Computed values

PET-OMAD-S (machine-learned potential) predicts that rhombohedral LiAlPBr [R3m, No. 160] has a lowest optical phonon at the zone centre (negative if imaginary) of 52.93 cm⁻¹.
PET-OMat-S (machine-learned potential) gives cubic AgCuCoSn [F-43m, No. 216] a lowest optical phonon at the zone centre (negative if imaginary) of 119.0 cm⁻¹.